Computed values

Calculations on In substituting for one Rh atom at a depth of 5.2 Å in Rh(110) with r2SCAN+rVV10 on rescaled rev-vdW-DF2 geometries (remark: the same calculation in rev-vdW-DF2 missed its lab check on pure metals) yield a substitutional impurity formation energy (μ_In set by gaseous InH₃ minus 3/2 H₂, μ_Rh by bulk solid Rh) of -2.45 eV.
Calculations on the reaction Si-H* + MoO2Cl2 → Si-Cl* + MoHO2Cl on SiC (4H polytype, (0001) surface, one H bound to each top Si) (supercell area of 0.98 nm²) with rev-vdW-DF2//r2SCAN+rVV10 (remark: not checked against measurements; on the hexagonally stacked one of this polytype's two terraces) yield an E(adsorbed products) − E(separated reactants) of 0.18 eV, a net reaction energy with reactants and products at infinite separation of 0.40 eV and a by-product desorption energy of 0.23 eV.
Calculations on a pseudomorphic Rh film on Nb(110) with r2SCAN+rVV10 yield a lower principal misfit strain (positive if stretched) (against its own fcc (111)) of 0.4 %, a higher principal misfit strain (positive if stretched) (against its own fcc (111)) of 23.0 % and an epitaxial strain relative to bcc (110) at the same volume per atom (positive = tensile) of 9.5 %.
Calculations on the gas-phase dissociative electron attachment e⁻ + acnac → CH3C(O)CHC(CH3)NCH2 + H⁻ (parent molecule: the neutral radical of the 4-methylamino-3-penten-2-onato ligand) with ωB97M-V//ωB97X-D3(BJ) (remark: not checked against measurements) yield a thermodynamic threshold (T = 0 K) of 1.17 eV.
With r2SCAN+rVV10, we obtain for a gain peak (mostly the antisymmetric stretch of H bonded to Ge and Si) in the infrared difference spectrum (after less before, reacting groups only, field normal to the surface, 20 cm-1 line width) of the step Cl* + H* → HCl(g) (with both atoms from the first of two neighbouring top atoms that aren't dimerised (SiH-Cl and GeH-H); each site atom also has an outer H) on Si (001) (2×1 phase, H-capped elsewhere) (simulation cell of 2.4 nm²) (remark: not checked against measurements; this method's intensities are noisy on Si and Ge, and weak ones by twofold or more; the product may have lower forms) a per-cell gain in infrared absorption intensity, given as that of one equally tall line of 7.4 km/mol.
Calculations on a Cr interstitial defect (Crᵢ) in sphalerite ZnTe with r2SCAN+rVV10 with HSE06 band edges (remark: a lower state may be missing; a charge may not be stable) yield an upper limit of the stable charge-state range of 2 e.
Calculations on a free-standing (011) film of 8 cation layers cut from monoclinic (P21/c) Hf0.5Zr0.5O2 (Hf and Zr in alternate planes, bare) with HSE06 on r2SCAN+rVV10 geometries (remark: not checked against measurements; the k-mesh can miss a band edge) yield a VBM depth below the mean vacuum level of the two faces of 6.96 eV, an electron affinity averaged over both surfaces of 1.69 eV and a calculated VBM–CBM gap (counting any surface states) of 5.3 eV.
Calculations on an O atom (in a molecule with no bond to the surface; bonded to H and C; donating an H bond to O) of intact adsorbed HCOOH on hydroxylated α-Al₂O₃(0001) surface with 15.3 bridging OH groups per nm² (adsorption density 0.73 nm⁻²) with r2SCAN ΔSCF on r2SCAN+rVV10 geometries yield an O 1s binding energy (referenced to the vacuum level of the adsorbate-free surface, calibrated to one measured line) of 537.79 eV, an O 1s chemical shift referenced to the substrate's own O 1s line of 3.55 eV, an O 1s XPS shift due to initial-state effects, measured from the substrate's own peak of 2.63 eV and a final-state term of ΔE_B(O 1s) relative to the substrate peak of 0.92 eV.
With RPBE//rev-vdW-DF2, we obtain for *Ta(CH₂)(CH₃) → *Ta(CH₃) + *CH₂ on the Al-terminated (110) facet of Al₃Ta (remark: this method puts whole depositions too far uphill) a reaction energy E_rxn, non-interacting separate adsorbates of 0.70 eV.
Calculations on the reaction Si-O + HCl → Si-Cl + H-O of one molecule with one Si-O bond in hydrogen-free silicon oxycarbide glass with 9 atomic percent carbon (simulated as Si₄₂C₁₀O₆₄) (one bond chosen for a low TS, 1.7 Å long, coordination 3 O + 1 C at the attacked Si and 2 Si at the leaving O, angle at that O 125°) with rev-vdW-DF2 on r2SCAN+rVV10 geometries (remark: the same calculation in r2SCAN+rVV10 missed its lab check on reaction energies; the glass is a bond-switching model) yield a reaction energy relative to the gas-phase molecule and the pristine glass (negative = exothermic) of -0.64 eV.
Calculations on Y-doped tetragonal (P42/nmc) Hf₀.₅Zr₀.₅O₂ with Y on 12.5% of cation sites and compensating vacancies on 3.12% of O sites (no applied stress, one SQS realization with cell contents Hf₁₄Zr₁₄Y₄O₆₂) with HSE06 on r2SCAN+rVV10 geometries (remark: not checked against measurements) yield a calculated VBM–CBM gap (counting any defect levels) of 5.7 eV.
Calculations on the reaction SiCl* → Cl* + Si* on Si/Ti-terminated Ti5Si3(0001) with r2SCAN+rVV10//rev-vdW-DF2 (remark: the same calculation in rev-vdW-DF2 missed its lab check; run without spin, with rev-vdW-DF2's change with spin added; the program warned about an electronic state; the barrier may be too low, as DFT didn't follow the whole path) yield an E_TS − E_IS, with the adsorbed reactant as initial state of 0.08 eV.